Computed values

1. TiN(100) (clean surface), reaction phenol → C6H5O* + H* (by C-H scission, with the H going to the surface's N), simulation cell cross-section 1.16 nm²: r2SCAN+rVV10 QTAIM charge of the reacting Ti atom at the transition state 1.87 e, QTAIM charge of the reacting N atom at the transition state -1.73 e, QTAIM charge of the reacting C atom at the transition state -0.31 e, QTAIM charge of the reacting H atom at the transition state 0.35 e